DFT results

Task: estimate the DFT-PBEsol result for Pb2ReSi2Ta [C2/m].
Answer: density of states within about 0.2 eV of the Fermi energy 0.352 states/eV per atom

Q: What does DFT-PBEsol give for Hg2S3Sn [P-3m1] (fixed Cd2SnS3 cell)?
A: The density of states within about 0.2 eV of the Fermi energy is 0.207 states/eV per atom.

Task: estimate the DFT-r2SCAN result for Ba2FeO6Ta [P4/mmm].
Answer: density of states within about 0.2 eV of the Fermi energy 0.142 states/eV per atom, DOS spin polarization near E_F -67.37 % and maximum local spin moment 3.963 μ_B

Q: What does DFT-PBE give for In3PSb2 [I4/mmm] (under uniaxial strain of +1.6% in the [100] direction)?
A: The density of states within about 0.2 eV of the Fermi energy is 0.614 states/eV per atom, the total energy per atom referenced to zero strain is 0.847 meV per atom and the uniaxial stress (tension positive) is 0.617 GPa.

Q: What does DFT-PBEsol give for BaFe2HfO6 [P4/mmm]?
A: The density of states within about 0.2 eV of the Fermi energy is 0.518 states/eV per atom, the DOS spin polarization near E_F is -53.13 % and the maximum local spin moment is 1.692 μ_B.

Task: estimate the DFT-PBE result for ZrNiSi2 [Pmn21] (+1.5% biaxial strain in the (100) plane, other dimensions held).
Answer: density of states within about 0.2 eV of the Fermi energy 0.295 states/eV per atom, total energy per atom referenced to zero strain 6.239 meV per atom and mean in-plane stress (negative in compression) 4.321 GPa

Task: estimate the SCAN result for CdGeIn2O6 [P-6m2].
Answer: density of states within about 0.2 eV of the Fermi energy 0.083 states/eV per atom

Q: What does DFT (LDA) give for AlCo [Pm-3m] (fixed CoSi cell)?
A: The density of states within about 0.2 eV of the Fermi energy is 0.416 states/eV per atom, the ⟨v_F⟩ is 3.426 10⁵ m/s and the maximum local spin moment is 0.000 μ_B.

Task: estimate the DFT-PBEsol result for C4HfMoTi2 [C2/m] (under uniaxial strain of +1.2% in the [010] direction).
Answer: density of states within about 0.2 eV of the Fermi energy 0.322 states/eV per atom, total energy per atom referenced to zero strain 2.115 meV per atom and uniaxial stress (tension positive) 5.558 GPa

Q: What does DFT-PBEsol give for ZnB4In [Pmmm]?
A: The density of states within about 0.2 eV of the Fermi energy is 0.152 states/eV per atom.

Task: estimate the DFT-PBE result for Pt3Pd3Si2 [Pmmm] (on the lattice of Pt3Ni3Si2).
Answer: density of states within about 0.2 eV of the Fermi energy 0.296 states/eV per atom

Task: estimate the LDA (VWN) result for HNiS2 [Cmcm].
Answer: density of states within about 0.2 eV of the Fermi energy 0.317 states/eV per atom

Q: What does RPBE give for NiSi2 [Fm-3m] (-3% uniaxial strain along [001])?
A: The density of states within about 0.2 eV of the Fermi energy is 0.301 states/eV per atom, the ⟨v_F⟩ is 6.696 10⁵ m/s, the total energy per atom referenced to zero strain is 2.090 meV per atom and the uniaxial stress (tension positive) is -1.955 GPa.

Task: estimate the DFT-PBEsol result for HfO4W [Cmmm].
Answer: density of states within about 0.2 eV of the Fermi energy 0.734 states/eV per atom

Q: What does revPBE give for Co2MnPb2Ru [P-3m1]?
A: The density of states within about 0.2 eV of the Fermi energy is 0.552 states/eV per atom, the DOS spin polarization near E_F is 17.41 % and the maximum local spin moment is 3.380 μ_B.

Q: What does DFT-r2SCAN give for NbO6Pb2Ti [P4/mmm] (uniaxial [110] strain of +3%, laterally clamped)?
A: The density of states within about 0.2 eV of the Fermi energy is 0.246 states/eV per atom, the DOS spin polarization near E_F is 29.52 % and the maximum local spin moment is 0.415 μ_B.